gas-phase dissociative ionization e⁻ + TiCp2Cl2 → TiCp2Cl + Cl⁺ + 2 e⁻ by r²SCAN-D4//ωB97X-D3(BJ) (remark: not checked against measurements) → thermochemical threshold at 0 K 16.35 eV
dissociative attachment of a free electron to CdH2 (gas phase, products CdH⁻ and H) by PBE0-D3(BJ)//ωB97X-D3(BJ) (remark: not checked against measurements) → thermochemical threshold at 0 K 2.00 eV